DFT results

- MgNb2B6 (P6/mmm): BEEF-vdW enthalpy of formation -0.59 eV/atom
- Al3B3As4Sb2 (P3m1): SevenNet-l3i5+D3(BJ) (machine-learned potential) elastic constant C44 27.41 GPa, polycrystalline Poisson's ratio ν (Hill average) 0.307, Vickers hardness (empirical model) 4.932 GPa, longitudinal acoustic velocity (polycrystalline average) 4.975 km s⁻¹, vt (polycrystal) 2.623 km s⁻¹, θD^el 326.4 K
- Ti2W3 (R-3m): PBEsol ab-plane electron-phonon resistivity at 300 K 24.08 μΩ-cm, phonon contribution to the c-axis resistivity at 300 K 22.22 μΩ-cm, electron-phonon coupling constant λ 0.571, electron mean free path at 300 K 3.684 nm
- KAlS2 (I-4m2): RPA@r2SCAN enthalpy of formation -1.59 eV/atom
- RuPdP (P4/nmm), on the lattice of CoPdP: optB86b-vdW density of states within about 0.2 eV of the Fermi energy 0.709 states/eV per atom
- AlB4N5 (Imm2): OFR2 (remark: doubtful) electron effective mass m* 0.40 mₑ
- HfV2S2Se3Te (Cm): r2SCAN+D3(BJ) Hf–neighbour distance averaged over the 6 closest atoms 2.622 angstrom, V–neighbour distance averaged over the 6 closest atoms 2.519 angstrom
- TiNiPt3 (Cm): EAM (force field) K0 237 GPa